We ran HISS on a (010) slab of GaAlS$_{3}$ [Pnma] (7.1 Å film) (remark: doubtful: it includes the strain energy of another functional's geometry) and found that its γ$_{surf}$ is 0.5 J/m².

We ran DFT-LDA on a (10-11) slab of U$_{2}$PN$_{2}$ [P-3m1] (5.8 Å film) (remark: doubtful) and found that its γ$_{surf}$ is 2.3 J/m².

We ran HSEsol on a (001) slab of BaScAuTe$_{3}$ [P2$_{1}$/m] (9.6 Å film) (remark: doubtful: it includes the strain energy of another functional's geometry) and found that its γ$_{surf}$ is 0.3 J/m².

We ran DFT (PBEsol) on a (001) slab of Pd$_{8}$AuSn$_{2}$ [Immm] (6.0 Å film) and found that its γ$_{surf}$ is 1.6 J/m².

We ran CHGNet 0.3.0 (machine-learned potential) on the (100) surface of URh2Ge2 [P4/nmm] (8.3 Å film) (remark: not the ground state) and found that its γ$_{surf}$ is 0.8 J/m².

When the (110) surface of BaScAgS2Se [Cmcm] (7.7 Å film) is calculated with MS-B86bl (remark: doubtful: it includes the strain energy of another functional's geometry), the γ$_{surf}$ is 0.3 J/m².

When a (101) slab of Ga$_{2}$Sn$_{2}$Bi [I4/mmm] (7.5 Å film) is calculated with WC, the γ$_{surf}$ is 0.5 J/m².

We ran MACE-MPA-0 (machine-learned potential) on a (010) slab of KCNS [Pbcm] (6.6 Å film) and found that its γ$_{surf}$ is 0.2 J/m².

We ran DFT (PBEsol) on a (11-20) slab of Sc$_{3}$HfC$_{2}$Sb$_{2}$ [P3m1] (6.7 Å film) and found that its γ$_{surf}$ is 1.6 J/m².

We ran MACE-MPA-0 (machine-learned potential) on the (11-20) surface of ZrTa3Al2C2 [P3m1] (4.7 Å film) and found that its γ$_{surf}$ is 2.4 J/m².

We ran DFT (r2SCAN) on a (11-20) slab of SrInAlGe$_{2}$ [P3m1] (8.7 Å film) and found that its γ$_{surf}$ is 0.7 J/m².

We ran DFT (PBEsol) on a (101) slab of Fe$_{2}$Pt$_{2}$Ni$_{3}$ [I4/mmm] (7.8 Å film) and found that its γ$_{surf}$ is 2.5 J/m².

When a (010) slab of Y$_{3}$C [Immm] (9.9 Å film) is calculated with r²SCAN+SOC (remark: doubtful: it includes the strain energy of another functional's geometry), the γ$_{surf}$ is 0.8 J/m².

We ran hybrid DFT (HSE06) on the (001) surface of LaAuZn2 [Cmcm] (13.5 Å film) (remark: doubtful: it includes the strain energy of another functional's geometry) and found that its γ$_{surf}$ is 1.0 J/m².

When a (110) slab of ScHfIrPd [F-43m] (4.6 Å film) is calculated with vdW-DF-C09 (remark: doubtful: it includes the strain energy of another functional's geometry), the γ$_{surf}$ is 1.9 J/m².

When the (11-20) surface of MgCdZn2Te4 [P3m1] (4.4 Å film) is calculated with DFT-LDA (remark: doubtful: it includes the strain energy of another functional's geometry), the γ$_{surf}$ is 0.4 J/m².

We ran hybrid DFT (HSE06) on a (100) slab of YZrAs [P4/nmm] (4.1 Å film) (remark: doubtful: it includes the strain energy of another functional's geometry) and found that its γ$_{surf}$ is 1.4 J/m².

We ran hybrid DFT (HSE06) on a (100) slab of Hf$_{2}$TiC$_{2}$ [C2/m] (9.5 Å film) (remark: doubtful: it includes the strain energy of another functional's geometry) and found that its γ$_{surf}$ is 2.9 J/m².

We ran SOGGA on a (100) slab of WRh$_{3}$ [I4/mmm] (3.8 Å film) (remark: doubtful: it includes the strain energy of another functional's geometry) and found that its γ$_{surf}$ is 3.1 J/m².

When a (10-10) slab of K$_{2}$NaBi [P6$_{3}$/mmc] (14.8 Å film) is calculated with DFT-LDA (remark: doubtful: it includes the strain energy of another functional's geometry), the γ$_{surf}$ is 0.5 J/m².

We ran DFT-LDA on a (101) slab of NbRh [P4/mmm] (6.8 Å film) (remark: doubtful: it includes the strain energy of another functional's geometry) and found that its γ$_{surf}$ is 2.6 J/m².

When a (010) slab of ordered Sc$_{0.6}$Ga$_{0.4}$N [Immm] (6.7 Å film) is calculated with r²SCAN+D3(BJ), the γ$_{surf}$ is 1.4 J/m².

When a (010) slab of Zr$_{6}$C$_{2}$O [Pnnm] (11.3 Å film) is calculated with hybrid DFT (HSE06) (remark: doubtful: it includes the strain energy of another functional's geometry), the γ$_{surf}$ is 2.3 J/m².

We ran DFT (r2SCAN) on the (10-10) surface of SrAu2AgAl2 [P-3m1] (11.5 Å film) and found that its γ$_{surf}$ is 1.3 J/m².

When the (001) surface of TiNb5Mo6 [Immm] (20.3 Å film) is calculated with hybrid DFT (HSE06) (remark: doubtful: it includes the strain energy of another functional's geometry), the γ$_{surf}$ is 2.8 J/m².

When the (001) surface of SbP5 [P21/m] (16.3 Å film) is calculated with hybrid DFT (HSE06) (remark: doubtful: it includes the strain energy of another functional's geometry), the γ$_{surf}$ is 0.3 J/m².

We ran SevenNet-l3i5 (machine-learned potential) on the (100) surface of Ni2CuAl [I-4m2] (7.1 Å film) and found that its γ$_{surf}$ is 2.1 J/m².

We ran DFT (r2SCAN) on the (001) surface of NaReO4 [I41/a] (11.5 Å film) and found that its γ$_{surf}$ is 0.2 J/m².

When a (110) slab of Rb$_{2}$Cd$_{2}$SSe$_{2}$ [C2/m] (4.1 Å film) is calculated with DFT (PBEsol), the γ$_{surf}$ is 0.3 J/m².

When a (100) slab of SnPtO$_{4}$ [Cmmm] (16.3 Å film) is calculated with DFT (PBEsol), the γ$_{surf}$ is 1.6 J/m².

When the (10-10) surface of ScAl2 [P63/mmc] (4.6 Å film) is calculated with DFT-LDA (remark: doubtful: it includes the strain energy of another functional's geometry), the γ$_{surf}$ is 1.5 J/m².

We ran DFT (r2SCAN) on the (001) surface of Pt8Te [I4/mmm] (7.9 Å film) and found that its γ$_{surf}$ is 1.6 J/m².